Calculated properties

compound  space group  case  method  result
HfIn  P21/m  on the lattice of NbIn  r2SCAN meta-GGA  calculated band-gap energy 0.00 eV
In2BiSbTe4  P2/m  -  SOGGA  lowest zone-center optical phonon frequency (negative if imaginary) 30.33 1/cm
CdHe2TiF6  Fm-3m  -  DSH  calculated band-gap energy 10.94 eV
Au2In2BiSb  P-4m2  -  r2SCAN+SOC  density of states within about 0.2 eV of the Fermi energy 0.364 states/eV per atom
ScTaB4  P6/mmm  -  r2SCAN meta-GGA  density of states within about 0.2 eV of the Fermi energy 0.143 states/eV per atom; orientationally averaged unscreened plasma frequency 4.582 eV; ħω_p,ab 4.931 eV; intraband plasma frequency ωp (E ∥ c) 3.789 eV; ρ × λ (directional average) 18.85 10⁻¹⁶ Ω m²; ab-plane ρ × λ 15.93 10⁻¹⁶ Ω m²
InGa5P3Sb3  P3m1  -  r2SCAN meta-GGA  average volume per atom 25.4 Å3/atom
TaHfWMo  P4mm  -  HSE06 hybrid DFT  E_form 0.05 eV/atom
ordered Mg0.125Cd0.5Hg0.375Se  P3m1  -  r2SCAN meta-GGA  E_form -0.65 eV/atom